In experiments on LaN (Fm-3m), the cohesive energy is 1205 kJ/mol (heats of formation). In experiments on LaN (cubic, Fm-3m), the density is 6.85 g/cm³ (theoretical (fully dense) density). With r2SCAN meta-GGA, we obtain for wurtzite LaN (P63mc) a density of 5.79 g/cm³ and a cohesive energy of 5.86 eV/atom.